hafnon (HfSiO₄), at 15 GPa by r²SCAN => change in volume -5.304 %
Al₆N₅P [P31m] by r²SCAN (remark: without LO-TO splitting) => highest zone-center phonon frequency 729 cm⁻¹
AlGaBaSe₄ [P4/nbm], -0.75% biaxial strain in the (001) plane by rVV10 => energy relative to the unstrained cell 0.634 meV/atom, mean in-plane stress, positive in tension -0.471 GPa
BaAuAgSnGe [C2] by GGA-PBEsol => lattice constant a 6.614 Å, lattice constant b 10.93 Å, lattice constant c 4.673 Å, density 8.785 g/cm³, mean distance to the nearest neighbour 2.836 Å, β of the conventional cell 134.8 °
Ir₃RuHf₂Y₂ [I4mm] by MACE-MPA-0 (machine-learned potential) => transverse speed of sound in a polycrystal 1.931 km/s, elastic Debye temperature 243.3 K
MgBaO₂ [P4/nmm], at 16 GPa by r²SCAN => volume 13.3 Å³ per atom
HgAu₂SiS₂Se₂ [Fmm2] by r2SCAN+SOC => formation energy -0.20 eV per atom
AgRbS [P6₃/mmc] by PET-OMAD-S (machine-learned potential) => lowest optical phonon at the zone centre (negative if imaginary) 50.74 cm⁻¹
BiLa₄AsSb₂ [P2/m] by GGA-PBEsol => formation energy -1.25 eV per atom
LiHSe [R3m] by GGA-PBEsol => volume 15.2 Å³ per atom
Ga₂PdRh₃ [P3̄m1] by r²SCAN => volume 13.9 Å³ per atom
Pd₄S [P4̄2₁c] by HSE => volume 14.8 Å³ per atom